Simulation summary

NbPd7 (I4/mmm) | r2SCAN | compression modulus: 194 GPa
L12 CuNi3 | r2SCAN | shear modulus: 88 GPa | tensile modulus: 231 GPa
CNZr2 (R-3m) | linear response in PBEsol | λe-ph: 0.44
SrAlTaO5 (C2/c) | HSE06 | calculated band gap: 5.5 eV
In3La (Pm-3m) | r2SCAN | formation energy: -0.6 eV per atom; vs experimental value: formation enthalpy = -209 kJ/mol (AuCu3 type, 298 K, calorimetry)
B4O7Pb (Pmn2_1) | r2SCAN+rVV10 | compression modulus: 165 GPa
La2O10Ti3Zn (I-4m2) | G0W0 from r2SCAN (remark: or more) | me* (G0W0, heaviest direction): 50 m_e
In4LiPt (I4/mcm) | r2SCAN | average volume per atom: 21 Å³ per atom
BrSTa (F-43m) | HSE06 | calculated minimum direct band gap: 1.20 eV
Ni3AlO6 (P21/m) | r2SCAN | magnetic moment: 0.0 μB per atom
Zr2AsO2 (I4/mmm) | r2SCAN | magnetic moment: 0.0 μB per atom
trigonal Cr5S6 | r2SCAN | shear modulus: 27 GPa | tensile modulus: 74 GPa
C5Nb5Ti (C2/m) | r2SCAN | phonon-limited resistivity at 300 K along the most conductive direction (r2SCAN, with any spin-orbit correction): 34.01 μΩ·cm
Hf2Si (I4/mcm) | r2SCAN | spin polarization P of the electric current (P < 0 for minority spin): 0.00 % | smallest unscreened plasma frequency for any polarisation direction: 2.79 eV | maximum directional plasma frequency ωp,max: 4.81 eV | ρ × λ: 20.3 10⁻¹⁶ Ω m² | best-axis ρλ product: 11.8 10⁻¹⁶ Ω m² | resistivity × electron MFP, worst axis: 31.6 10⁻¹⁶ Ω m²
InLa2N (Cmcm) | PBEsol | magnetic moment: 0.0 μB per atom
BiSb3Te6 (R3m) | r2SCAN+rVV10 | shear modulus: 20 GPa | tensile modulus: 49 GPa; vs experimental value: Bi0.5Sb1.5Te3 (alloy, R-3m): shear modulus = 21.1 GPa (initial sample before powdering, 4 mass% excess Te, ultrasonic), Young's modulus = 40.1 GPa (polycrystal, mechanically alloyed, spark plasma sintered, nanoindentation)
ordered Ge0.5Si0.5O2 (I-4) | r2SCAN | formation energy: -2.4 eV per atom
Br5CuRb2 (P4/mmm) | r2SCAN+rVV10 | ρ: 4.07 g/cm^3 | formation energy ΔEcp relative to the most competing phases: 50 meV/atom | energy of cohesion: 2.78 eV per atom
C5Hf5Ti (C2/m) | linear response in r2SCAN | λe-ph: 0.37
Al11La6O28Ta (C2) | r2SCAN | formation energy: -3.5 eV per atom
Cu2FeO4 (Imma) | r2SCAN+U | maximum local magnetic moment: 3.98 μB | volume magnetization μ0M: 0.00 T | lowest energy among non-FM spin configurations, referenced to FM: -35 meV per magnetic atom
TiGaGe (Cmcm) | anisotropic Eliashberg theory in r2SCAN | anisotropic Migdal–Eliashberg critical temperature Tc calculated with r²SCAN: 0.6 K
CdBeSe2 (I-42d) | r2SCAN | magnetic moment: 0.0 μB per atom
PtS5Y6 (C2/m) | r2SCAN | ρ: 5.62 g/cm^3 | formation energy ΔEcp relative to the most competing phases: -15 meV/atom | energy of cohesion: 5.88 eV per atom | electronic density of states at the Fermi level N(EF): 0.27 per eV per atom
Cs2SnTe2Se (C2/m) | r2SCAN+rVV10 | formation energy: -1.0 eV per atom
Si2Th3 (P4/mbm), (110) surface plane | r2SCAN | electron work function: 3.0 eV
As6Ca5Ga2 (Pbam), (110) surface plane, another cut | r2SCAN+rVV10 (remark: may be polar) | surface formation energy: 0.9 J/m2
TiNbTc2 (Fm-3m) | r2SCAN | magnetic moment: 0.0 μB per atom
ordered CdTe0.2Se0.8 (P3m1) | G0W0 from r2SCAN (with r2SCAN's spin-orbit coupling added) | calculated min. direct gap (G0W0, incl. SOC): 0.78 eV | calculated G0W0+SOC direct–fundamental gap difference: 0.00 eV
MgO6Tb2Ti (P2_1/c) | r2SCAN | ρ: 7.12 g/cm^3 | formation energy ΔEcp relative to the most competing phases: -8 meV/atom
LaSnO (P4/nmm) | Eliashberg theory (on r2SCAN's linear response, with PBEsol's spin-orbit correction) | ξ_clean (r²SCAN, incl. spin-orbit coupling correction, if any): 498 nm | product λ⟨ω²⟩ of EPC constant and mean square phonon frequency in r2SCAN, with any SOC correction: 88 meV² | ω_log (r2SCAN, with any SOC correction): 8.0 meV
S3SbSc (Pnma) | r2SCAN+rVV10 | magnetic moment: 0.0 μB per atom